crystal, system, functional, remark, thermodynamic threshold energy at 0 K [eV]
Br-atom loss on electron ionization of gaseous SiHFBr2 (products: SiHFBr⁺ + Br + 2 e⁻), -, B2GP-PLYP-D3(BJ)//ωB97X-D3(BJ), not checked against measurements, 11.88
electron-impact fragmentation of CH3CHFCH3 gas into a rearranged CH3CHFCH2⁺ cation and the atomic anion H⁻, parent molecule: 2-fluoropropane, PBE0-D3(BJ)//ωB97X-D3(BJ), not checked against measurements, 10.45
the gas-phase ion-pair formation e⁻ + SiF4(py) → SiF3(py)⁺ + F⁻ + e⁻, py: pyridine, r2SCAN-D4//ωB97X-D3(BJ), not checked against measurements, 8.19
the gas-phase dissociative electron attachment e⁻ + Cu(O2CH) → Cu⁻ + O2CH, -, PBE0-D3(BJ)//ωB97X-D3(BJ), not checked against measurements, 2.24
gas-phase dissociative electron attachment e⁻ + SeCl(NEtMe) → SeCl + NEtMe⁻, -, CCSD(T)//ωB97X-D3(BJ), not checked against measurements, 1.76
the gas-phase dissociative electron attachment e⁻ + ZrCpH3 → ZrH3⁻ + Cp, -, CCSD(T)//ωB97X-D3(BJ), not checked against measurements; a ground state's spin is unsure, 4.11
gas-phase dissociative ionization e⁻ + Hf(OMe)4(NHMe2) → Hf(OMe)3(NHMe2)⁺ + OCH3 + 2 e⁻, -, B2GP-PLYP-D3(BJ)//ωB97X-D3(BJ), not checked against measurements, 9.07
gas-phase dissociative attachment (e + Co(SiCl3)(CO)2 → SiCl3 + Co(CO)2⁻), -, ωB97M-V//ωB97X-D3(BJ), not checked against measurements; a ground state's spin is unsure; spin-contaminated, 1.62
gas-phase dissociative electron attachment e⁻ + BH2(NMe3) → BH2⁻ + NMe3, -, r2SCAN-D4//ωB97X-D3(BJ), not checked against measurements; a ground state's spin is unsure, 1.26
gas-phase dissociative ionization e⁻ + Co(allyl)(CO)2 → Co(allyl)(CO) + CO⁺ + 2 e⁻, -, PBE0-D3(BJ)//ωB97X-D3(BJ), not checked against measurements; the double hybrid and the other functionals disagree, 15.55
the gas-phase dissociative electron attachment e⁻ + NiCp(OH) → NiCp + OH⁻, -, ωB97M-V//ωB97X-D3(BJ), not checked against measurements, 2.24
H-atom loss on electron ionization of gaseous BHCl (products: BCl⁺ + H + 2 e⁻), -, CCSD(T)//ωB97X-D3(BJ), not checked against measurements, 12.57
gas-phase dissociative electron attachment e⁻ + AsH2Ph → AsHPh + H⁻, -, CCSD(T)//ωB97X-D3(BJ), not checked against measurements, 2.24
dissociative attachment process e + HCOOH → H + HOCO⁻ in the gas phase, parent molecule: formic acid, B2GP-PLYP-D3(BJ)//ωB97X-D3(BJ), not checked against measurements, 2.76
gas-phase CO⁺ formation via e⁻ + RuI2(CO)2 → RuI2(CO) + CO⁺ + 2e⁻, -, B2GP-PLYP-D3(BJ)//ωB97X-D3(BJ), not checked against measurements, 16.13
the gas-phase dissociative electron attachment e⁻ + SiH2ClI → SiH2Cl + I⁻, -, ωB97M-V//ωB97X-D3(BJ), not checked against measurements, 0.21
gas-phase dissociative electron attachment e⁻ + MoMeCl2 → MoCl2 + CH3⁻, -, PBE0-D3(BJ)//ωB97X-D3(BJ), not checked against measurements, 2.53
gas-phase ion-pair formation e⁻ + nPrSH → nPr⁺ (rearranged) + SH⁻ + e⁻, parent molecule: 1-propanethiol, r2SCAN-D4//ωB97X-D3(BJ), not checked against measurements, 7.94
gas-phase electron-impact dissociative ionization e + AlCl3(AsH3) → AlCl3⁺ + AsH3 + 2e, -, r2SCAN-D4//ωB97X-D3(BJ), not checked against measurements, 11.76
polar dissociation of an isolated SbCl3(OH2) molecule to SbCl2(OH2)⁺ and Cl⁻ by electron impact, -, r2SCAN-D4//ωB97X-D3(BJ), not checked against measurements, 7.05
polar dissociation of an isolated AlHCl2 molecule to AlHCl⁺ and Cl⁻ by electron impact, -, r2SCAN-D4//ωB97X-D3(BJ), not checked against measurements, 8.98
gas-phase dissociative ionization e⁻ + TiCp(OMe)2 → TiCp(OMe) + OCH3⁺ (rearranged) + 2 e⁻, -, ωB97M-V//ωB97X-D3(BJ), not checked against measurements, 11.50
gas-phase dissociative electron attachment e⁻ + nBuSH → CH3CH2CH2CHSH + H⁻, parent molecule: 1-butanethiol, ωB97M-V//ωB97X-D3(BJ), not checked against measurements, 3.20
O-atom loss on electron ionization of gaseous NbO2F (products: NbOF⁺ + O + 2 e⁻), -, PBE0-D3(BJ)//ωB97X-D3(BJ), not checked against measurements, 14.62
gas-phase ion-pair formation e⁻ + Si(OMe)3(OiPr) → Si(OMe)2(OiPr)⁺ + OCH3⁻ + e⁻, -, r2SCAN-D4//ωB97X-D3(BJ), not checked against measurements, 9.60
gas-phase dissociative ionization e⁻ + MoMeF2 → MoMeF⁺ + F + 2 e⁻, -, ωB97M-V//ωB97X-D3(BJ), not checked against measurements, 13.39
polar dissociation of an isolated LaF3 molecule to LaF2⁺ and F⁻ by electron impact, -, CCSD(T)//ωB97X-D3(BJ), not checked against measurements, 8.95
dissociative attachment process e + CHClI → H + CClI⁻ in the gas phase, -, PBE0-D3(BJ)//ωB97X-D3(BJ), not checked against measurements, 1.82
gas-phase dissociative electron attachment e⁻ + SnF4(NCMe) → SnF3(NCMe)⁻ (as loosely held pieces) + F, NCMe: acetonitrile, ωB97M-V//ωB97X-D3(BJ), not checked against measurements, 0.47
gas-phase dissociative ionization e⁻ + P(vinyl) → P⁺ + C2H3 + 2 e⁻, -, r2SCAN-D4//ωB97X-D3(BJ), not checked against measurements, 14.09
gas-phase dissociative ionization e⁻ + AcOMe → OAc + CH3⁺ + 2 e⁻, parent molecule: methyl acetate, ωB97M-V//ωB97X-D3(BJ), -, 13.51
the gas-phase dissociative ionization e⁻ + SnF4(NH3) → SnF3(NH3)⁺ + F + 2 e⁻, -, B2GP-PLYP-D3(BJ)//ωB97X-D3(BJ), not checked against measurements, 12.51